Calculated properties

Task: estimate the r²SCAN+rVV10 with HSE06 band edges result for a film of In(101) on CaWO$_{4}$(001).
Answer: electron barrier 1.02 eV